{"compound": "YGaN2", "space_group": "P2/m", "system": "on the lattice of ScGaN2", "method": "PBEsol", "lowest zone-center optical phonon frequency (negative if imaginary) [cm⁻¹]": -194.4}
{"compound": "Cu2 In1 O4 Sc1", "space_group": "C2/m, No. 12", "system": "on the lattice of Cu2InAlO4", "method": "r2SCAN+rVV10", "calculated energy gap [eV]": 1.8}
{"compound": "Bi7 O12 Sb1", "space_group": "P1, No. 1", "method": "r2SCAN+D3(BJ)", "orientationally averaged electronic relative permittivity εr,∞": 5.091, "polarization-averaged long-wavelength refractive index": 2.256}
{"compound": "Rh2 Y1 Zn3", "space_group": "P6/mmm, No. 191", "method": "SevenNet-l3i5 (machine-learned potential)", "remark": "without LO-TO splitting", "ω_max(Γ) [cm⁻¹]": 248}
{"compound": "ottemannite (Sn2S3)", "space_group": "Pnma", "method": "PET-MAD-S 1.6 (machine-learned potential)", "lowest zone-center optical phonon frequency (negative if imaginary) [cm⁻¹]": 29.21}
{"compound": "Pd1 Pt4 W1", "space_group": "Pmmm, No. 47", "method": "PBEsol", "calculated energy gap [eV]": 0.0}
{"compound": "Au1 Cu1 Hf1 In1", "space_group": "F-43m, No. 216", "method": "LDA", "remark": "without LO-TO splitting", "ω_max(Γ) [cm⁻¹]": 146}
{"compound": "Cu2 La1 Ni3", "space_group": "P6/mmm, No. 191", "method": "N12", "density of electronic states g(E) within roughly 0.4 eV on either side of the Fermi level [states/eV per atom]": 0.609}
{"compound": "V2Al2Zn", "space_group": "P-1", "method": "PET-OMat-S (machine-learned potential)", "remark": "doubtful: the cell and its end members may not have kept one structure", "mixing enthalpy with respect to C2/m V2Al3 and C2/m V2Zn3 [meV per atom]": 17.92}
{"compound": "Li1 Se8", "space_group": "P-1, No. 2", "method": "r2SCAN+D3(BJ)", "compression modulus [GPa]": 15}
{"compound": "ScAl2N3", "space_group": "I-4m2", "method": "rSCAN", "remark": "doubtful: it includes the strain energy of another functional's geometry", "formation energy per atom [eV/atom]": -1.6}
{"compound": "F6 N1 O2 Ru1", "space_group": "Cmmm, No. 65", "system": "at 1.5 GPa", "method": "HSE06+D3(BJ)", "remark": "without LO-TO splitting", "ω_max(Γ) [cm⁻¹]": 2529}
{"compound": "Al6 Au1 Ca1", "space_group": "P4/mmm, No. 123", "method": "vdW-DF-cx", "cell volume per atom [Å³ per atom]": 20}
{"compound": "Mg4Au4GaSn3", "space_group": "P-43m", "method": "rev-vdW-DF2", "density of electronic states g(E) within roughly 0.4 eV on either side of the Fermi level [states/eV per atom]": 0.339}
{"compound": "Pb4GeS4Se", "space_group": "R3m", "method": "r2SCAN+rVV10", "formation energy per atom [eV/atom]": -0.6}
{"compound": "Au1 In1 Ni2", "space_group": "P4/mmm, No. 123", "method": "LAK", "formation energy per atom [eV/atom]": 0.0}